Formula & Space group & Functional & Computed band gap [eV] \\
\hline
Hf2TiN2 & P2/m & GGA-PBEsol & 0.0 \\